Calculated properties

Task: estimate the ωB97M-V/C-PCM//B3LYP-D4 result for Ge–Ge bond oxidation in GeH(GeH3)F-GeH3 (a germanium cluster model) by H2O2 in aqueous solution (3 more waters included explicitly, 1 mol dm⁻³ etchant, oxidation proceeds stepwise) (remark: this method missed its lab check; ωB97M-V's barriers for Ge and SiGe are far above those from measured etch rates).
Answer: largest free energy barrier at 25 °C measured from the reactants or any preceding minimum 135.6 kJ/mol and common logarithm of the transition-state theory (TST) rate per bond per second in 1 molar etchant at 25 °C -11.0

Task: estimate the r2SCAN-D4/SMD//B3LYP-D4 result for the aqueous cleavage of the Si-O bond of Si(CH3)3-OSi(OH)3 (a cluster model of a silylated oxide or low-k film) by water (helped by F⁻) (extra explicit H2O: 3, etchant: 1 mol/L, pathway: direct, no adduct) (remark: this method missed its lab check).
Answer: largest free energy barrier at 25 °C measured from the reactants or any preceding minimum 109.4 kJ/mol and common logarithm of the transition-state theory (TST) rate per bond per second in 1 molar etchant at 25 °C -6.4

Task: estimate the r2SCAN-D4/SMD//B3LYP-D4 result for the oxidation by aqueous HO2⁻ of the Si-Si bond at a (100)-like Si(OH)F-Si edge site of the H-terminated Si10 cage model of silicon (3 more waters included explicitly, 1 mol dm⁻³ etchant, oxidation proceeds stepwise) (remark: this method missed its lab check; rough, as its top isn't a saddle).
Answer: largest free energy barrier at 25 °C measured from the reactants or any preceding minimum 37.9 kJ/mol and common logarithm of the transition-state theory (TST) rate per bond per second in 1 molar etchant at 25 °C 6.1

Task: estimate the LC-ωPBE-D3(BJ)/SMD//B3LYP-D4 result for the aqueous etch step in which H3PO4 cleaves the Si-O bond of Si(OH)2-O in the ring cluster Si(OH)2O(SiH2O) used to model strained SiO2 (plus 3 explicit H2O, etchant conc. 1 M, proceeding associatively) (remark: this method missed its lab check).
Answer: largest free energy barrier at 25 °C measured from the reactants or any preceding minimum 25.8 kJ/mol and common logarithm of the transition-state theory (TST) rate per bond per second in 1 molar etchant at 25 °C 8.3

Q: What does ωB97M-V/C-PCM//B3LYP-D4 give for the aqueous cleavage of the Si-O bond of SiH-O at a corner of the cage Si4O6, whose other corners bear H (a cluster model of hydrogen silsesquioxane) by F⁻ (plus 3 explicit H2O, etchant conc. 1 M, proceeding associatively) (remark: this method missed its lab check; rough, as its top isn't a saddle)?
A: The largest free energy barrier at 25 °C measured from the reactants or any preceding minimum is 46.7 kJ/mol and the common logarithm of the transition-state theory (TST) rate per bond per second in 1 molar etchant at 25 °C is 4.6.

Q: What does r2SCAN-D4/SMD//B3LYP-D4 give for hydrolytic Si–N scission by liquid H2O in a Si(OH)2F-NHSiH3 cluster representing silicon nitride (extra explicit H2O: 3, medium: pure water, mechanism: associative) (remark: this method missed its lab check; ωB97M-V's Si-N barriers are far below those from measured etch rates)?
A: The largest free energy barrier at 25 °C measured from the reactants or any preceding minimum is 42.5 kJ/mol and the lg(k/s⁻¹) per bond from Eyring theory in pure H2O at 25 °C is 5.4.

Task: estimate the ωB97M-V/C-PCM//B3LYP-D4 result for Si–Si bond oxidation in Si(OH)3-SiH3 (Si cluster model) by aqueous ClO⁻ (3 extra explicit waters, c(etchant) = 1 mol/L, oxidation in one step) (remark: this method missed its lab check).
Answer: largest free energy barrier at 25 °C measured from the reactants or any preceding minimum 34.5 kJ/mol and common logarithm of the transition-state theory (TST) rate per bond per second in 1 molar etchant at 25 °C 6.7

Task: estimate the ωB97M-V/SMD//B3LYP-D4 result for Si–C bond cleavage by HF in the low-k organosilicate cluster model Si(OSiH3)3-CH3 in aqueous solution (extra explicit H2O: 3, etchant: 1 mol/L, pathway: direct, no adduct) (remark: this method missed its lab check).
Answer: largest free energy barrier at 25 °C measured from the reactants or any preceding minimum 174.9 kJ/mol, common logarithm of the transition-state theory (TST) rate per bond per second in 1 molar etchant at 25 °C -17.8 and common logarithm of the per-bond second-order rate constant k_2 in L mol⁻¹ s⁻¹ (Eyring theory, 25 °C, infinite dilution) -17.8

Task: estimate the PBE0-D3(BJ)/SMD//B3LYP-D4 result for Si-H bond cleavage in SiH(SiH3)2-H (Si cluster model) by aqueous NH3 (extra explicit H2O: 3, etchant: 1 mol/L, pathway: direct, no adduct) (remark: this method missed its lab check; rough, as its top isn't a saddle).
Answer: largest free energy barrier at 25 °C measured from the reactants or any preceding minimum 155.5 kJ/mol and common logarithm of the transition-state theory (TST) rate per bond per second in 1 molar etchant at 25 °C -14.4

Q: What does PBE0-D3(BJ)/SMD//B3LYP-D4 give for the HCl-induced splitting of the Si–N bond in a water-solvated silicon nitride cluster (SiF3-N(SiH3)2) (microsolvated by 3 additional H2O, c(preassociated etchant) = 1 mol/L, associative path) (remark: this method missed its lab check; ωB97M-V's Si-N barriers are far below those from measured etch rates)?
A: The largest free energy barrier at 25 °C measured from the reactants or any preceding minimum is 57.7 kJ/mol and the log10(k_Eyring/s⁻¹) per bond at 25 °C with 1 mol/L pre-associated etchant is 2.7.

Task: estimate the DLPNO-CCSD(T)/CBS//B3LYP-D4 plus ωB97M-V/SMD solvation result for the aqueous cleavage of the Ge-H bond of GeH(SiH3)2-H (a cluster model of SiGe) by F⁻ (3 further explicit waters, etchant at 1 mol/L, an alternative to the lowest path found, direct path with no adduct) (remark: this method missed its lab check; ωB97M-V's barriers for Ge and SiGe are far above those from measured etch rates).
Answer: largest free energy barrier at 25 °C measured from the reactants or any preceding minimum 207.6 kJ/mol

Task: estimate the LC-ωPBE-D3(BJ)/SMD//B3LYP-D4 result for the aqueous cleavage of the Si-N bond of Si(NHSiH3)3-NH2 (a cluster model of silicon nitride) by HF2⁻ with NH4⁺ (3 further explicit waters, etchant at 1 mol/L, its parts already together, associative path) (remark: this method missed its lab check; ωB97M-V's Si-N barriers are far below those from measured etch rates).
Answer: largest free energy barrier at 25 °C measured from the reactants or any preceding minimum 40.6 kJ/mol and log10(k_Eyring/s⁻¹) per bond at 25 °C with 1 mol/L pre-associated etchant 5.7